Calculated properties

1. MgCd₂S₃ [Cmc2₁, orthorhombic], (010) slab, 10.6 Å film: HSE12s VBM depth below vacuum 6.83 eV
2. CsNaPo [P4/nmm, tetragonal], (100) slab, 13.4 Å film: HSE VBM depth below vacuum 4.10 eV
3. ordered GeS₀.₅Te₀.₅ [P2₁/m, monoclinic]: HSE a 5.980 angstrom, unit-cell parameter b 4.018 angstrom, c-axis length 8.352 angstrom, theoretical density 5.102 g/cm^3, ⟨dNN⟩ 2.579 angstrom, β (conventional cell) 98.47 degrees
4. SrCuNiF₆ [C2, monoclinic], (100) slab, 10.8 Å film: HISS VBM depth below vacuum 9.35 eV